Calculated properties

* low-density a-InGaZnO₄ model with ρ = 5.24 g·cm⁻³, O atom (bonded to 1 In and 2 Ga; 3.95 Å from the defect) at interstitial H (charge -1; as H on metal; nearest metals In at 1.8 Å, Zn at 2.7 Å, Zn at 2.7 Å, Ga at 2.9 Å and Ga at 3.3 Å): DFT (r2SCAN) (remark: such values missed their lab check; a learned potential made the glass; usually not the lowest form at this charge) C_Q (e²qQ/h) of ¹⁷O 5.41 MHz, EFG asymmetry parameter η 0.12